{"formula": "GaAlAs2 (P-4m2) with Zn on 6.25% of the Ga sites (6.8×10²⁰ cm⁻³)", "case": "ordered alloy, periodic array of neutral dopants, at the undoped r2SCAN lattice, no spin-orbit coupling", "xc": "HSE06 on r2SCAN geometries", "remark": "not checked against measurements", "ΔE of the lowest split CBM level (doped minus undoped) [eV]": 0.044, "spectral weight of the lowest sublevel of the split CBM [%]": 73, "shift with doping of the next-to-lowest level of the split conduction band minimum (CBM) [eV]": 0.212, "spectral weight of the first excited sublevel of the split conduction band minimum (CBM) [%]": 20}